crystal; space group; theory; result
Cs3Ag2NpBr9; P-3m1; r2SCAN+rVV10; "minimum Ag–Br interatomic distance 2.70 angstrom; minimum Np–Br interatomic distance 2.77 angstrom; minimum Cs–Br interatomic distance 3.67 angstrom"
PtAu4; Cmmm; DFT-r2SCAN; V/N 17.5 A^3/atom
Ti2PTe; R3m; DFT-r2SCAN; "shear modulus 66.7 GPa; modulus of elasticity in tension 166 GPa; Poisson coefficient 0.24; calculated density 5.73 g/cm^3; K 108 GPa; universal anisotropy index (5G_V/G_R + K_V/K_R − 6) 0.21"
K2Ni(CO3)(PO4); P21/m; r2SCAN+U; "unsigned quadrupole coupling constant (QCC) of Ni 5.16 MHz; maximum nickel nuclear quadrupole resonance (NQR) frequency 2.74 MHz; electric field gradient V_zz at C 2.75 ×10²¹ V/m²; electric field gradient asymmetry η at the carbon nucleus 0.48; electric field gradient V_zz at P -2.23 ×10²¹ V/m²; electric field gradient asymmetry η at the phosphorus nucleus 0.69"
ZrPd12Al3; P4/mmm; DFT-r2SCAN; resistivity × MFP, worst axis 25.6 ×10⁻¹⁶ Ω m²
HgCrIO6; P312; DFT-r2SCAN; V/N 12.6 A^3/atom
CaRh2Sb2; P4/nmm; DFT-r2SCAN; "PDOS(E_F) of calcium 3d orbitals per eV per atom of Ca 0.31; PDOS(E_F) of rhodium 4d orbitals per eV per atom of Rh 0.61; PDOS(E_F) of antimony 5s orbitals per eV per atom of Sb 0.058; PDOS(E_F) of antimony 5p orbitals per eV per atom of Sb 0.36"
PbHgNpBr6; P-31c; DFT-HSE06; computed energy gap 1.13 eV
AgPb2Br5; C2/c; r2SCAN+rVV10; "n(Ag 4d) per atom summed over filled states 9.9; DOS-weighted average of E − E_VBM over occupied Ag 4d states -2.55 eV; n(Pb 6s) per atom summed over filled states 2.0; DOS-weighted average of E − E_VBM over occupied Pb 6s states -7.50 eV; n(Pb 6p) per atom summed over filled states 1.3; n(Br 4p) per atom summed over filled states 5.4"
Ba2Pd3As3; Immm; DFT-r2SCAN; "ε_2^inter(0.5 eV) 31; ε_2^inter(0.75 eV) 21; ε_2^inter(1 eV) 12; ε_2^inter(1.25 eV) 13; ε_2^inter(1.5 eV) 13; ε_2^inter(2 eV) 10"
Ba2Pd6AgGe; C2/m; DFT-r2SCAN; "second-order elastic constant C11 109 GPa; second-order elastic constant C12 58.9 GPa; second-order elastic constant C13 56.7 GPa; second-order elastic constant C22 119 GPa; second-order elastic constant C23 53.5 GPa; second-order elastic constant C33 104 GPa"
Y2Ir4GaSi3; P-4m2; DFT-r2SCAN; "unscreened Drude ħω_p 3.97 eV; lowest bare plasma energy over all polarisations 2.88 eV; lowest bulk plasmon energy 19.34 eV; −ε_1/ε_2 at 633 nm 0.06; solar-weighted absorptance of an optically thick sample 45 %; T_lum (film thickness 10 nm) 27 %"
Ca2Ag17; R-3m; DFT-r2SCAN; "ratio of absorption cross-section to particle volume for a small sphere suspended in water at wavelengths of 400 to 700 nm 57 μm²/μm³; ratio of absorption cross-section to particle volume for a small sphere suspended in water at wavelengths of 700 to 1350 nm 1.3 μm²/μm³"
Gd2(CN2)3; R-3c; DFT-r2SCAN; "n(Gd 5d) per atom summed over filled states 1.3; DOS-weighted average of E − E_VBM over occupied Gd 5d states -3.44 eV; n(Gd 4f) per atom summed over filled states 7.1; DOS-weighted average of E − E_VBM over occupied Gd 4f states -3.04 eV; n(C 2p) per atom summed over filled states 1.9; DOS-weighted average of E − E_VBM over occupied C 2p states -4.36 eV"
MgIrIn2; Cmcm; DFT-r2SCAN; "ε_2^inter(0.5 eV) 60; ε_2^inter(0.75 eV) 43; ε_2^inter(1 eV) 31; ε_2^inter(1.25 eV) 23; ε_2^inter(1.5 eV) 20; ε_2^inter(2 eV) 14"
ZrNi5Zn7; Imm2; DFT-r2SCAN; "unscreened Drude ħω_p 3.54 eV; lowest bare plasma energy over all polarisations 2.73 eV; lowest bulk plasmon energy 13.63 eV; −ε_1/ε_2 at 633 nm 0.29; solar-weighted absorptance of an optically thick sample 35 %; T_lum (film thickness 10 nm) 24 %"